β-Ga2O3 (C2/m), Al on Ga's site next to Ca on Ga's site, charge 0, spin 1/2, on the Ga site with 6 O at a mean 2.00 Å and the Ga site with 6 O at a mean 2.00 Å, about C1 symmetry, nucleus: Ga with 4 O at 1.79 to 1.88 Å, 3.37 Å from the atom with the most spin / PBEsol on HSE06 geometries / ⁶⁹Ga quadrupole coupling constant: 23.0 MHz / ∫(ρ↑ − ρ↓) dV over the atom's Voronoi cell: -0.002 electrons
interfacial Sn in the Ir(111)/Ta-TaN(0001) coincidence interface (Ta-terminated TaN, WC structure type), solute coverage 1 atom per 1.02 nm², 16:13 coincidence cell, 13.9° rotation, TaN strained 2.7% and 2.7% / DFT (r2SCAN) (remark: this method missed its lab check; an idealized interface, with no sites tried inside the TaN; the host has moments that may be an artifact; the conductor would break within itself first) / change in Griffith work of interfacial separation per solute atom (Rice-Wang, negative if embrittling), solute on the iridium fracture surface: -1.87 eV / Δ(2γ_int), solute on the Ir fracture surface: -0.29 J m⁻²
ScAl (Pm$\bar{3}$m), lanthanum at the scandium position / RPBE on r2SCAN geometries (remark: not checked against measurements; may not be converged with the cell's size) / dissolution energy of La with elemental bulk La and Sc as reference states: 0.77 eV
Ta2C (P-3m1), Fe migration by the vacancy mechanism, on Ta's site, paired with a vacancy of Ta / RPBE on r2SCAN geometries (remark: not checked against measurements; activation energies built on it missed their lab check) / migration barrier within the (001) plane: 2.89 eV / E$_m$ (3D), upper bound: 4.30 eV / highest saddle-point energy for solute jumps, relative to the most stable solute–vacancy pair: 2.46 eV
bare Mo(110), band of the antisymmetric N-C stretch of CH3 bonded to N (mixed with the rock of CH3 bonded to N; one mode per cell) at the reacting site before the step NMe2* → NMe* + CH3* (earlier: NMe2 is adsorbed alone), 1.1 nm² cell / rev-vdW-DF2 (remark: such values missed their lab check in r2SCAN+rVV10) / wave number (harmonic): 1078 cm^-1
second transition state in the aqueous cleavage of the Si-O bond of SiF3-OTi(OH)3 (a cluster model of a silicate of Ti) by water, 3 further explicit waters, in pure water, associative path; at this point: H transfer / B3LYP-D4/C-PCM / r(Si–O_leaving): 1.761 Å / magnitude of the imaginary vibrational frequency: 578 cm^-1
displacement of 2 H$_2$O from aqueous [Pt(C$_2$O$_4$)(H$_2$O)$_2$] by C$_2$O$_4$²⁻ to form [Pt(C$_2$O$_4$)$_2$]²⁻, ligand, in any protonation state: oxalate / ωB97M-V/C-PCM//B3LYP-D4 with no outer waters (remark: the same calculation in ωB97M-V/SMD missed its lab check) / lg K for complex formation at 25 °C: 25.5
4H-SiC (P6$_3$mc), gallium at the silicon position adjacent to fluorine at the carbon position, 4H polytype, charge +1, spin 1/2, on the hexagonal site of Si and the quasi-cubic site of C, about C1 symmetry, nucleus: Si with 4 C at 1.84 to 1.90 Å, 3.14 Å from the atom with the most spin / r2SCAN on HSE06 geometries (remark: this charge is never the stable one) / ∫(ρ↑ − ρ↓) dV over the atom's Voronoi cell: 0.015 electrons
Al$_2$O$_3$-covered Si(001), Si dangling bond (backed by two Si and one O) (charge -1; 0.6 Å into the Si from the interface; nearest its centre are Si at 0.0 Å, O at 1.8 Å and Si at 2.3 Å) in a stack / PBEsol on HSE06 geometries (remark: atoms' shifts narrowly missed their lab check; one small model of the interface) / initial-state O 1s BE shift due to the defect for the atom with the higher of 2 distinct values 3.3 Å from its center: -0.16 eV / defect-induced initial-state Si 2p core-level shift for one atom 3.4 Å from the defect center: -0.02 eV / defect-induced Si 2p core-level binding energy shift (initial-state approximation, mean of 3 atoms at 3.7 Å from the defect centre): -0.10 eV / defect-induced initial-state O 1s binding-energy shift for one atom 3.7 Å from the defect center (lower-valued of 2 site types at that distance): -0.60 eV / initial-state O 1s BE shift due to the defect for the atom with the higher of 2 distinct values 3.7 Å from its center: -0.15 eV / defect-induced initial-state Si 2p core-level shift for one atom 3.8 Å from the defect center: -0.21 eV
Ga-Zn-O in the amorphous phase (Ga:Zn at. ratio 1:2), Zn atom (neighbours O at 1.85, 1.90 and 1.95 Å; nearest metal Zn at 2.87 Å; 2.6 Å from the defect) at an O vacancy (charge +2; the missing O was bonded to 2 Ga and 2 Zn; nearest metals Zn at 2.1 Å, Ga at 2.2 Å, Ga at 2.5 Å, Zn at 2.6 Å and Zn at 3.1 Å) / HSE06 ΔSCF on r2SCAN geometries (remark: not checked against measurements; a learned potential made the glass; includes a lasting rearrangement of the glass; without the cell's charged background, about 0.2 eV higher per unit of positive charge) / ΔBE(Zn 2p) relative to the Zn mean in the defect-free film: 0.72 eV
Al(C2H5)2(dmap) adsorbed on Al/Cu-terminated η2-CuAl(001) (axes b < c < a), dmap: 1-dimethylamino-2-propoxide / RPBE//rev-vdW-DF2 (remark: the same calculation in rev-vdW-DF2 missed its lab check) / E$_{ads}$ (negative if bound): -0.29 eV / formation energy with Al(s), CH$_4$(g), H$_2$O(g), NH$_3$(g) and H$_2$(g) as reference species: 7.49 eV
substrate-free GeO$_2$ film (tetragonal rutile, P42/mnm) with (100) orientation and 6 layers of cations, 2 by 2 cell, each surface having taken up 3 H$_2$O for every 51 Å² / r2SCAN+rVV10 (remark: not checked against measurements) / average Bader charge on the cations of cation plane 1, counting inwards from the surface (mean of the two sides): 2.51 e / average Bader charge on the cations of cation plane 2, counting inwards from the surface (mean of the two sides): 2.59 e / average Bader charge on the cations of cation plane 3, counting inwards from the surface (mean of the two sides): 2.59 e